First-principles data

[PBEsol] antifluorite Mg₂C: calculated density = 2.526 g/cm³, avg. NN distance r_NN = 2.348 Å, lattice parameter along the a axis = 5.422 Å, average nearest-neighbor distance at the 4-coordinate Mg site = 2.348 Å [experiment: density 2.503 g/cm³ (cubic)]
[PBEsol] Cs₂NaAlCl₆ (No. 225): calculated density = 3.304 g/cm³, avg. NN distance r_NN = 2.633 Å, lattice parameter along the a axis = 10.20 Å, average nearest-neighbor distance at the 6-coordinate Al site = 2.334 Å
[PBEsol] RbFeZr₂O₆ (No. 38) (remark: not the ground state): calculated density = 4.941 g/cm³, avg. NN distance r_NN = 2.072 Å, lattice parameter along the a axis = 8.157 Å, unit-cell edge length b = 5.708 Å, c = 6.060 Å, average nearest-neighbor distance at the 7-coordinate Rb site = 2.941 Å
[PBEsol] A15 Ta₃Au, (110) plane strained biaxially by -1.5%: calculated density = 17.96 g/cm³, avg. NN distance r_NN = 2.644 Å, minimum first-shell distance around Au = 2.862 Å, maximum first-shell bond length around gold = 2.908 Å, lattice strain perpendicular to the (110) planes = 1.677 %
[LDA] Cu₂Ga₂SSe₃ (No. 5): calculated density = 5.537 g/cm³, avg. NN distance r_NN = 2.296 Å, lattice parameter along the a axis = 12.09 Å, unit-cell edge length b = 5.452 Å, c = 5.440 Å, conventional unit cell angle β = 116.4 deg
[PBEsol] W₃MoSe₁₂ (No. 99): calculated density = 5.116 g/cm³, avg. NN distance r_NN = 2.343 Å, lattice parameter along the a axis = 9.131 Å, c = 6.211 Å, first-shell ⟨d⟩ at the Se site = 2.406 Å
[PBEsol] SrRuSe₃ (No. 74): calculated density = 6.479 g/cm³, avg. NN distance r_NN = 2.614 Å, lattice parameter along the a axis = 5.801 Å, unit-cell edge length b = 9.559 Å, c = 7.869 Å, average nearest-neighbor distance at the 2-coordinate Se site = 2.525 Å
[PBEsol] BaCaSn2O6 (P4/mmm): calculated density = 6.253 g/cm³, avg. NN distance r_NN = 2.194 Å, lattice parameter along the a axis = 4.080 Å, c = 8.150 Å, average nearest-neighbor distance at the 12-coordinate Ca site = 2.840 Å